DFT results

At the LAK on r2SCAN geometries level, an O atom (bonded to 1 In and 3 Zn; 2.88 Å from the defect) at an O vacancy holding one H (charge +1; as H on metal; the missing O was bonded to 1 Ga and 3 Zn; nearest metals Ga at 1.8 Å, Zn at 1.9 Å, Zn at 2.9 Å, Zn at 3.1 Å and Ga at 3.3 Å) in InGaZnO<sub>4</sub> (amorphous, quench rate = 3 K/ps) (remark: such values missed their lab check; a learned potential made the glass; includes a lasting rearrangement of the glass) shows a ¹⁷O quadrupole coupling constant (C_Q) of -0.78 MHz.